Calculated properties

compound & method & remark & log10 k$_f$(200 °C) in s⁻¹ & log10 k$_f$(300 °C) in s⁻¹ & log10 k$_f$(400 °C) in s⁻¹ & log10(k$_{rev}$/s⁻¹) at 300 °C, per site at unit coverages \\
\hline
elementary step AlH$_3$Cl* + * → AlH$_2$Cl* + H* on Al$_3$Ta(110) with Al termination & harmonic transition-state theory on optB88-vdW//rev-vdW-DF2 & the same calculation in rev-vdW-DF2 missed its lab check on barriers & 11.5 & 11.9 & 12.1 & 12.3 \\